Computed values

When Hg3IrBr9 [P-3] is calculated with r2SCAN+rVV10, the formation enthalpy is -0.48 eV/atom.
We ran PBEsol on Ir3Pt5P3 [I41md] and found that its formation enthalpy is -0.36 eV/atom.
We ran r2SCAN on Ti2CoAl3 [R-3m] and found that its formation enthalpy is -0.44 eV/atom.
When CuAl5S8 [P-4] (no spin) is calculated with r2SCAN+rVV10, the formation enthalpy is -1.16 eV/atom.
When KGdZn6V16O48 [P1] is calculated with r2SCAN, the formation enthalpy is -2.41 eV/atom.
When Co16SbO3(TeO3)7F16 [Pm] is calculated with r2SCAN+U, the formation enthalpy is -1.68 eV/atom.
We ran PBEsol on HfTi2Nb2C4As [P63/mmc] and found that its formation enthalpy is -0.88 eV/atom.
When AgInZrF8 [Cc] is calculated with HSE06, the formation enthalpy is -2.94 eV/atom.